Calculations on a sheet of SnGeSe2 with DFT-PBEsol yield a VBM depth below vacuum of 4.38 eV. Calculations on a (001)-oriented surface of rocksalt AgBr (14.6 Å thin film) with DFT-r2SCAN yield a calculated band gap Eg of 1.35 eV. As measured, bulk AgBr (rock-salt, Fm-3m) has a band gap of 2.7 eV. With DFT-r2SCAN, we obtain for a sheet of In5GaTe6 an electron effective mass m* of 0.18 mₑ. With r²SCAN+D3(BJ), we obtain for bismuth replacing selenium (Bi_Se) (site 3 of 4) in trigonal Hf2Se8TiZr (space group #164) (12.5% Bi substitution) a density of states N(E) averaged over approximately EF ± 0.4 eV of 0.241 states/eV per atom. With PBE0@PBE, we obtain for an atomically thin sheet of monoclinic PtS2Se2Sn (space group #10) (2-layer slab) an EA of 4.29 eV. Calculations on a neutral Ga vacancy in In2GaAs3 (space group P3m1) (24-atom cell, from the pure elements) with DFT-PBE (remark: doubtful) yield an energy of formation of 3.02 eV. Calculations on a neutral oxygen vacancy (V_O) (site 4 of 5) in a sheet of Nb2O5 (28 atoms per supercell) with DFT-HSE06 (remark: doubtful) yield a VBM depth below vacuum of 5.32 eV. With HSE06+D3(BJ), we obtain for a neutral Mg vacancy in MgZnO2 (space group C2/m) (48-atom cell) a calculated largest energy gap near the Fermi level of 3.670 eV, a calculated occupied-unoccupied gap of 0.000 eV and a largest atomic spin magnetic moment of 0.235 μB. When Mg0.5Zn0.5O (alloy) is measured, the band gap is 4.5 eV (film, metastable solid solution).